Computed values

LDA on r²SCAN+rVV10 geometries run on shorted metal-ferroelectric-metal structure of Pca2_1 Hf0.5Zr0.5O2(001) with W(110) as top and bottom electrodes, 8 cation planes thick, ordered alloy, bcc W strained to fit the film, abrupt single-domain model, polarization counted from cubic fluorite, with 1/2 O added and 1/2 H added for each outermost cation at its top interface, polarized toward the top interface (remark: not checked against measurements; includes any change in the interface's reconstruction) finished: energy change from the stoichiometric interface (relative to O2 and H2 at 0 K, uncorrected) = -4.95 eV per OH added